Simulation summary

crystal & space group & system & theory & remark & result & lab value \\
\hline
MgMnSn & #129 & non-spin-polarized & r²SCAN & doubtful: it includes the strain energy of another functional's geometry & total energy relative to the ferromagnetically initialized calculation 1307 meV per Mn atom & - \\
Co$_{2}$RuPd & #11 & - & r²SCAN & doubtful & volume 12.8 Å^3/atom & - \\
Y$_{2}$RuPt$_{3}$Si$_{4}$ & #115 & - & PBEsol+DMFT & - & largest lasting magnetic moment of any d shell in the paramagnetic regime 0.033 μB; largest instantaneous d-shell magnetic moment 1.428 μB; effective mass enhancement 1.020 & - \\
InPSTe$_{2}$ & #44 & - & GGA-PBEsol & - & calculated band gap E$_{g}$ 0.00 eV & - \\
Ba$_{3}$ZnSe$_{4}$ & #167 & - & HSE & - & absorption edge at α = 10 μm⁻¹ 3.522 eV; reflectivity R(λ = 589 nm) 16.46 %; index of refraction at 589 nm 2.365; k (589 nm) 0.000; index of refraction at 193 nm 2.408; k (193 nm) 1.847 & - \\
Cu$_{2}$PtNiAl$_{4}$ & #47 & - & r²SCAN+rVV10 & - & N(E) within ~0.4 eV of E$_{F}$ 0.234 states/eV per atom; E − E(P4/mmm ordering) 10.96 meV atom⁻¹ & - \\
Y$_{4}$SeO$_{2}$ & #166 & - & PET-OMat-S (machine-learned potential) & - & volume 19.7 Å^3/atom & - \\
MgCdZn$_{2}$O$_{4}$ & #160 & +1% uniaxial deformation along [0001] & MACE-MPA-0 (machine-learned potential) & - & volume 13.5 Å^3/atom & - \\
Mg$_{2}$CdHg$_{3}$O$_{6}$ & #12 & - & GGA-PBEsol & without LO-TO splitting & highest-frequency Γ mode without LO–TO splitting 656 1/cm & - \\
CuNiO$_{2}$ & #47 & +1% strain along the [010] axis, no transverse cell relaxation & HSE & - & calculated band gap E$_{g}$ 0.00 eV & CuNiO2 (phase not stated): band gap 2.4 eV (sol-gel film on p-Si) \\
Sc$_{4}$RhAu$_{2}$Ga & #166 & - & r²SCAN+rVV10 & - & formation enthalpy -0.85 eV atom⁻¹ & - \\
AgNi$_{4}$Sn & #216 & - & r²SCAN & - & Poisson's ratio (Hill) 0.382; polycrystalline longitudinal sound velocity 4.738 km/s; speed of sound (shear waves, polycrystal) 2.071 km/s; Debye temperature from elastic constants 295.1 K & - \\
padmaite (PdBiSe) & - & - & GGA-PBEsol & - & formation enthalpy -0.40 eV atom⁻¹ & - \\
Ta$_{2}$N & #162 & -2.4% uniaxial deformation along [1$\bar{1}$00] & HSE & - & volume 13.1 Å^3/atom & - \\
Ba$_{4}$YSbSe$_{8}$ & #65 & - & TASK & doubtful: the gap is so narrow that the bands may be inverted & conduction-band effective mass 0.33 m0 & - \\
CoCu$_{6}$Al$_{7}$ & #10 & -0.75% (001) biaxial strain & r²SCAN+rVV10 & doubtful: the k-mesh, or the interpolation on it, may be too coarse & N(E) within ~0.4 eV of E$_{F}$ 0.232 states/eV per atom & - \\